Calculations on cubic CrPb4 (No. 229) with MACE-MPA-0 (machine-learned potential) (remark: not the ground state) yield a GH of 11.16 GPa, an E_Hill of 29.91 GPa, an elastic stiffness c11 of 67.95 GPa, an elastic stiffness c12 of 12.67 GPa, an elastic stiffness c44 of 5.43 GPa and a Poisson's ratio from the Hill-averaged bulk and shear moduli of 0.340.
Calculations on La5LuIn2N2 (I4/mmm) with SevenNet-0 (machine-learned potential) yield a GH of 24.22 GPa, an E_Hill of 65.40 GPa, an elastic stiffness c11 of 94.09 GPa, an elastic stiffness c12 of 58.92 GPa, an elastic stiffness c13 of 54.60 GPa and an elastic stiffness c33 of 137.9 GPa.
Calculations on monoclinic Ni2Ge3O8 (No. 12) with PET-OMat-S (machine-learned potential) yield a GH of 81.62 GPa, an E_Hill of 206.6 GPa, a Poisson's ratio from the Hill-averaged bulk and shear moduli of 0.265, a longitudinal acoustic velocity (polycrystalline average) of 6.776 km s⁻¹, a shear sound speed (polycrystalline) of 3.830 km s⁻¹ and a Debye temperature ΘD from the average sound velocity of 576.7 K.
Calculations on orthorhombic Ir2CuZn3 (No. 65) with PET-OMAD-S (machine-learned potential) yield a GH of 67.30 GPa, an E_Hill of 180.3 GPa, a Poisson's ratio from the Hill-averaged bulk and shear moduli of 0.339, a longitudinal acoustic velocity (polycrystalline average) of 4.509 km s⁻¹, a shear sound speed (polycrystalline) of 2.223 km s⁻¹ and a Debye temperature ΘD from the average sound velocity of 315.3 K.
Calculations on Ga3AsSb2 (P3m1) with PET-OMAD-S (machine-learned potential) yield a GH of 29.20 GPa, an E_Hill of 73.93 GPa, an elastic stiffness c11 of 95.91 GPa, an elastic stiffness c12 of 32.53 GPa, an elastic stiffness c13 of 27.41 GPa and an elastic stiffness c33 of 107.1 GPa.
With PET-OMAD-S (machine-learned potential), we obtain for Ga4PBi2Sb (R3m) a GH of 21.87 GPa, an E_Hill of 56.96 GPa, an elastic stiffness c11 of 78.74 GPa, an elastic stiffness c12 of 33.77 GPa, an elastic stiffness c13 of 27.89 GPa and an elastic stiffness c33 of 95.33 GPa.
With PET-MAD-S 1.6 (machine-learned potential), we obtain for Y6AlGaSe4 (C2/m) a GH of 44.36 GPa, an E_Hill of 110.5 GPa, a maximum zone-centre vibrational frequency of the computational cell of 295.3 1/cm, a mixing energy relative to Y3GaSe2 and Y3AlSe2 in the Immm structure of 2.151 meV/atom, a Poisson's ratio from the Hill-averaged bulk and shear moduli of 0.246 and a longitudinal acoustic velocity (polycrystalline average) of 5.050 km s⁻¹.
Calculations on Cd2Zn2SSe3 (R3m) with MACE-MPA-0 (machine-learned potential) yield a GH of 17.48 GPa, an E_Hill of 46.72 GPa, an elastic stiffness c11 of 73.87 GPa, an elastic stiffness c12 of 33.20 GPa, an elastic stiffness c13 of 31.09 GPa and an elastic stiffness c33 of 92.13 GPa.
Calculations on cubic Rb3SO4F (No. 215) with SevenNet-l3i5 (machine-learned potential) yield a GH of 13.93 GPa, an E_Hill of 35.40 GPa, an elastic stiffness c11 of 42.08 GPa, an elastic stiffness c12 of 17.47 GPa, an elastic stiffness c44 of 15.14 GPa and a Poisson's ratio from the Hill-averaged bulk and shear moduli of 0.270.
With PET-OMat-S (machine-learned potential), we obtain for VMnAl2 (F-43m) a GH of 53.85 GPa, an E_Hill of 143.8 GPa, an elastic stiffness c11 of 182.5 GPa, an elastic stiffness c12 of 126.3 GPa, an elastic stiffness c44 of 83.13 GPa and a Poisson's ratio from the Hill-averaged bulk and shear moduli of 0.335.
Calculations on hexagonal Zr2Cu2GaAl (No. 187) with MACE-MPA-0 (machine-learned potential) yield a GH of 65.91 GPa, an E_Hill of 164.0 GPa, an elastic stiffness c11 of 233.1 GPa, an elastic stiffness c12 of 70.16 GPa, an elastic stiffness c13 of 67.18 GPa and an elastic stiffness c33 of 127.5 GPa.
With vdW-DF2, we obtain for cubic Mg2HgSn (No. 225) a GH of 8.36 GPa, an E_Hill of 23.11 GPa, an elastic stiffness c11 of 58.14 GPa, an elastic stiffness c12 of 19.95 GPa, an elastic stiffness c44 of 4.45 GPa and a Poisson's ratio from the Hill-averaged bulk and shear moduli of 0.382.